Calculated properties

Within PBEsol, SrCaAu2As2 [Imm2] is found to have an enthalpy of formation of -0.90 eV per atom.

Within AM05, monoclinic MgCd3Te3S [Cm] is found to have an enthalpy of formation of -0.56 eV per atom.

Within PBEsol, hexagonal Ti2AgNiAl2 [P-6m2] is found to have an enthalpy of formation of -0.33 eV per atom.

Within LDA, tetragonal CoRh2Pt [I-4m2] is found to have an enthalpy of formation of 0.01 eV per atom.

rhombohedral Sc2BiSe [R-3m] was studied in PET-MAD-S 1.6 (machine-learned potential), where its enthalpy of formation equals -1.31 eV per atom.

trigonal SrLaPt2Zn2 [P-3m1] was studied in HSE06, where its enthalpy of formation equals -0.86 eV per atom.

Sr2RhAl [R3m] was studied in PET-OMat-S (machine-learned potential), where its enthalpy of formation equals -0.45 eV per atom.

Within PBEsol, rhombohedral NaLa2FeO6 [R-3] is found to have an enthalpy of formation of -2.48 eV per atom.

orthorhombic IrAsTe [Pca2_1] was studied in PET-MAD-S 1.6 (machine-learned potential), where its enthalpy of formation equals -0.51 eV per atom.

MgAuAs [P63mc] was studied in HSE06 (remark: doubtful: it includes the strain energy of another functional's geometry), where its enthalpy of formation equals -0.39 eV per atom.

Within PET-OMat-S (machine-learned potential), TiCu2Ga [Fm-3m] is found to have an enthalpy of formation of -0.24 eV per atom.

Within RPA@r2SCAN, tetragonal AgBO2 [I-42d] is found to have an enthalpy of formation of -1.57 eV per atom.

Within rVV10, orthorhombic As2OS2 [Cmc2_1] is found to have an enthalpy of formation of -0.50 eV per atom.

Ti2NbAl3 [P-6m2] was studied in HSE06 (remark: doubtful: it includes the strain energy of another functional's geometry), where its enthalpy of formation equals -0.26 eV per atom.

trigonal LuMn2Sb2 [P-3m1] was studied in HSE06, where its enthalpy of formation equals -0.53 eV per atom.

rhombohedral MgY2HfO6 [R3] was studied in r2SCAN+rVV10, where its enthalpy of formation equals -3.69 eV per atom.

rhombohedral Li2TlAsI6 [R-3] was studied in WC, where its enthalpy of formation equals -0.86 eV per atom.

trigonal Mg6Ir2Au [P-3m1] was studied in LDA, where its enthalpy of formation equals -0.35 eV per atom.

Within LDA, rhombohedral In2B3As2Sb3 [R3m] is found to have an enthalpy of formation of 0.29 eV per atom.

trigonal TiSn3S3Se5 [P3m1] was studied in r2SCAN+D3(BJ), where its enthalpy of formation equals -0.70 eV per atom.

CaMgPd2Si2 [P-3m1] was studied in r2SCAN, where its enthalpy of formation equals -0.69 eV per atom.

rhombohedral B2PSb [R3m] was studied in r2SCAN, where its enthalpy of formation equals 0.09 eV per atom.

Within rev-vdW-DF2, triclinic WSCl4 [P-1] is found to have an enthalpy of formation of -1.02 eV per atom.

Lu4PAsBi2 [P2/m] was studied in HSE06, where its enthalpy of formation equals -1.29 eV per atom.